CrB-type ZrSi, (111) slab / r2SCAN (remark: on (111), nearest to Zr) / adsorption energy ΔE_ads of NH3 dissociated into neighboring fragments, calculated with r2SCAN: -1.03 eV